DFT results

According to scalar-relativistic CCSD(T), the La–Hf pair (neutral atoms, isolated) (lowest electronic state found, classical scattering by the repulsive part of the potential, by centre-of-mass energy) (remark: not checked against measurements) has a transport cross section at 100 eV of 5.71 Å², a transport cross section at 300 eV of 3.71 Å² and a transport cross section at 1000 eV of 2.13 Å².
At the r²SCAN+rVV10 level, MoOCl4 adsorbed on a full inhibitor layer of 3-hexyne (bound by hexyne → C6H9* + ½ H2; 3.4 per nm²), less one molecule per cell, on W(110) (clean surface) (1.48 nm² cell) shows a minimum interatomic distance between Cl of the adsorbed molecule and W of the substrate surface of 2.57 Å, a z-position of the precursor Mo relative to the top heavy atom of the undisturbed layer of -0.1 Å and a net Bader charge on the adsorbed molecule of -1.09 e.
At the HSE06 on r²SCAN geometries level, a Zn atom (bonded to 4 O at 1.88 to 1.98 Å) in underdense amorphous InGaZnO4 of density 5.24 g/cm³ (defect-free, quenched sample 4) (remark: such values missed their lab check; a learned potential made the glass) shows a ⁶⁷Zn quadrupole coupling constant (C_Q) of 19.8 MHz.
According to PBEsol + Landauer transport, O interstitial at the asymmetric Σ23 (5 -14 3)/(-5 -13 6) grain boundary in bcc Mo (40.5° misorientation) (site ranked 2 of 86 from the most stable by a learned potential, 0.66 solute atoms per nm²) (remark: the same calculation in r2SCAN missed its lab check on pure metals' clean boundaries) has an additional specific resistance due to the solute of 0.047 fΩ m², an AR of 0.938 fΩ m², a 1 − T̄ for electrons incident from the (5 -14 3) grain (T̄ = mean transmission probability) of 54.4 %, a 1 − T̄ for electrons incident from the (-5 -13 6) grain (T̄ = mean transmission probability) of 53.8 % and an area-normalized Landauer conductance of 0.5765 ×10¹⁵ S/m².
At the HSE06 ΔSCF on r²SCAN+rVV10 geometries level, an N atom (in C4H11NSi; bonded to 2 C and Si; accepting an H bond from O) of the adsorbed product of the step O-SiMe2(NMe2)* + H → O-SiMe2(NMeCH2)* + H2 (earlier: SiMe2(NMe2)2 binds at O-H and loses NMe2 as HNMe2) on α-cristobalite SiO2(101) with 4.9 single silanols per nm² (coverage 0.61 per nm²) (remark: not checked against measurements; the product may have lower forms) shows a N 1s photoemission peak shift on the binding-energy scale, taking N coordinated to 2 C and one Si in vapor-phase SiMe2(NMe2)2 as zero of 1.14 eV.
At the optB88-vdW//rev-vdW-DF2 level, CHC* on N/Ti-terminated TiN(100) (remark: the same calculation in rev-vdW-DF2 missed its lab check) shows a reaction energy of formation from gaseous CH4 and gaseous H2 of 3.88 eV.
According to DFT-r2SCAN, V on Si's site at the 30° Shockley partial in Si (silicon) (Fd-3m, no. 227) (Burgers vector 1/6⟨112⟩, line along ⟨110⟩, glide plane (111), core structure: glide set, with its core atoms paired along the line, one defect per 15.4 Å of line) (remark: this method missed its lab check; for the charge and state that HSE06 prefers) has a dislocation binding energy of the defect with charge -1, positive if attractive of 0.47 eV and a dislocation binding energy of the defect with charge 0, positive if attractive of 0.92 eV.
According to rev-vdW-DF2, the reaction HCOOH* → HCO* + OH* on Ru(10-15) precovered with 0.6 cymene per nm² (1.69 nm² cell, cymene: p-cymene) (remark: this method missed its lab check on clean surfaces' barriers; the search may have missed a lower arrangement of the layer) has a reverse Ea relative to isolated adsorbed products of 1.49 eV.